First-principles data

Task: estimate the r²SCAN+rVV10 result for the reaction Si-O + NH3 → Si-NH2 + H-O of one molecule with one Si-O bond in glassy TiSi2O6 (at one 1.61 Å bond picked as typical, with the attacked Si bonded to 4 O, and the leaving O to 2 Si at an angle of 134° to the bond) (remark: barely checked against measurements; a learned potential made the glass; other bonds change too; probably about 0.2 eV too low, to judge by coupled cluster on molecules; the search is unsure in glasses with a metal; includes the molecule's move from another atom, where it may react more easily; the attacked bond doesn't fully break).
Answer: energy barrier relative to the most stable pre-reaction complex at the bond 2.77 eV

Q: What does ωB97M-V//r²SCAN+rVV10 give for the reaction O-H* + Zn(acac)2 → O-Zn(acac)* + Hacac (first ligand exchange) on OH-covered wurtzite ZnO(0001) with 5.6 bridging OH groups per nm² (1.08 nm² cell) (remark: r2SCAN+rVV10 missed its lab check on barriers; crowded by its periodic images; the polar slab has an unscreened field)?
A: The activation energy from the adsorbed state is 1.40 eV, the ETS relative to separated reactants is -0.88 eV and the reverse barrier (from the adsorbed state) is 0.74 eV.

Task: estimate the RPBE//r²SCAN+rVV10 result for the reaction NH3(g) + CH3* → NH2* + CH4(g) (exchange with a surface group; the molecule's H atom bonds to the surface group's C atom, and the rest of the molecule stays on the surface) at a surface Ga atom on otherwise bare In0.25Ga0.75N(10-10) (a neighbouring N bears H, 1.39 nm² cell) (remark: not checked against measurements; a higher saddle may lie on the way; one random arrangement of the alloy; the barrier may be largely the molecule's release from another site; the saddle covers only a later part of the step).
Answer: activation energy from the adsorbed state 1.55 eV and ETS relative to separated reactants 0.61 eV

Q: What does RPBE//r²SCAN+rVV10 give for the etch step (*N)(*O)2SiF + HF(g) + H2O(g) → (*N)(*O)SiF2 + *OH + H2O(g) (HF breaking the Si-O back bond, with H2O as the proton's relay) on a-Si2N2O with coverages of 1.7 nm⁻² for NH2, 3.4 nm⁻² for OH and 3.4 nm⁻² for NH (at the Si that starts bonded to F at 1.59, O at 1.62, O at 1.62 and N at 1.70 Å, whose 1.62 Å bond breaks, 1.18 nm² cell) (remark: r2SCAN+rVV10 missed its lab check on barriers; a higher saddle may lie on the way; a lower path may exist; its edge-sharing tetrahedra may be unusually reactive; one patch of a glass that a learned potential made; one site of one small amorphous model; the surface is metastable, as it has a lower form)?
A: The activation energy from the adsorbed state is 2.22 eV, the TS energy relative to isolated reactants is 1.44 eV and the ΔE‡_rev (adsorbed products → TS) is 1.51 eV.

Q: What does HSE06-D3(BJ)//r²SCAN+rVV10 give for the etch step (*O)2SiCl2 + HCl(g) + H2O(g) → (*O)SiCl3 + *OH + H2O(g) (HCl breaking the Si-O back bond, with H2O as the proton's relay) on α-quartz SiO2(0001) with a geminal silanol density of 9.7 nm⁻² (1.44 nm² cell) (remark: r2SCAN+rVV10 missed its lab check on barriers; a lower path may exist; a proton is already shared or passed in the adsorbed state)?
A: The activation energy from the adsorbed state is 2.17 eV.

Task: estimate the HSE06-D3(BJ)//r²SCAN+rVV10 result for the reaction Ga(CH3)2* → GaCH3* + CH3* (decomposition of an adsorbed fragment; the group's CH3 moves to a surface Si atom that is three or more bonds from its site, and its Ga atom bonds to a surface Si atom that is two bonds from its site) at the two atoms of one dimer (Si-Ga(CH3)2 and Si-CH3) on otherwise clean Si(001)-2×1 (2.36 nm² cell) (remark: r2SCAN+rVV10 missed its lab check on barriers; a state with two lone dangling bonds may have a lower, spin-polarized form; the reference surface relaxed to a lower form).
Answer: activation energy Ea 0.21 eV and barrier for the reverse reaction 1.26 eV

Task: estimate the rev-vdW-DF2//r²SCAN+rVV10 result for the etch step (*Ge)2(*GeH)Ge• + CHF3(g) → (*Ge)2(*GeH)GeF + CHF2(g) (the dangling bond taking F from CHF3) on (2×1)-reconstructed Ge(100) surface with each dimer atom capped by a single H (1.28 nm² cell) (remark: r2SCAN+rVV10 missed its lab check on barriers; semilocal DFT tends to lower or remove radicals' barriers).
Answer: activation energy from the adsorbed state 1.23 eV, TS energy relative to isolated reactants 1.05 eV, ΔE‡_rev (adsorbed products → TS) 0.53 eV and effective activation energy Ea,eff (largest rise from any state to any subsequent state, desorption included) 1.23 eV

Q: What does r²SCAN+rVV10 give for the etch step F2(g) → F (on 1 O and 1 Zr) + F (on 1 Zr), with the surface's Zr-O parted (F2 breaking its F-F bond) on clean monoclinic ZrO2(-111) surface (1.33 nm² cell) (remark: not checked against measurements; no saddle was found)?
A: The ΔE‡ relative to the initial state of the path is 0.00 eV.

Task: estimate the rev-vdW-DF2//r²SCAN+rVV10 result for the reaction N-Zr(C5H5)(NH2)(NMe2)* + NH3 → N-Zr(C5H5)(NH2)2* + HNMe2 (co-reactant's ligand exchange; following N-H* + ZrCp(NMe2)3 → N-Zr(C5H5)(NMe2)2* + HNMe2 and then N-Zr(C5H5)(NMe2)2* + NH3 → N-Zr(C5H5)(NH2)(NMe2)* + HNMe2; the grafted Zr is bonded to one NH of the surface) on β-Si3N4(0001) functionalized with 6.0 NH2 and 6.0 NH per square nanometer (1.50 nm² cell) (remark: r2SCAN+rVV10 missed its lab check on barriers).
Answer: activation energy from the adsorbed state 0.95 eV, TS energy relative to isolated reactants 0.58 eV and ΔE‡_rev (adsorbed products → TS) 0.40 eV

Task: estimate the RPBE//r²SCAN+rVV10 result for the reaction SiH3CH3(g) → SiH2CH3* + H* (dissociative adsorption; SiH2CH3 goes to the Ge atom and H to the Si atom) at the two atoms of one dimer (bare Si and bare Ge) on clean (2×1)-reconstructed Si0.5Ge0.5(001) under −2.0% epitaxial strain, matched to Si (2.36 nm² cell) (remark: r2SCAN+rVV10 missed its lab check on barriers; one random arrangement of the alloy).
Answer: activation energy from the adsorbed state 0.33 eV, ETS relative to separated reactants 0.43 eV, barrier for the reverse reaction 1.56 eV and ΔE‡_overall, largest rise from any state to a subsequent one 0.43 eV

Task: estimate the RPBE//r²SCAN+rVV10 result for the reaction WF6 → WF5* + F* (dissociative adsorption) on bare Al(111) (1.10 nm² cell) (remark: r2SCAN+rVV10 missed its lab check on barriers; a higher saddle may lie on the way; the saddle covers only a later part of the step).
Answer: activation energy from the adsorbed state 0.40 eV, ETS relative to separated reactants -0.01 eV and ΔE‡_overall, largest rise from any state to a subsequent one 0.40 eV

Task: estimate the RPBE//r²SCAN+rVV10 result for the reaction O-H* + SnI4 → O-SnI3* + HI (first ligand exchange) on hydroxylated bixbyite In2O3(111) surface with a bridging OH density of 3.4 nm⁻² (1.78 nm² cell) (remark: r2SCAN+rVV10 missed its lab check on barriers; a lower path may exist; the saddle may be that of another motion).
Answer: activation energy from the adsorbed state 1.24 eV, ETS relative to separated reactants 1.61 eV, reverse activation barrier, largest minimum-to-saddle rise 0.14 eV and Ea,overall incl. desorption (largest energy increase from any state to a later one) 1.61 eV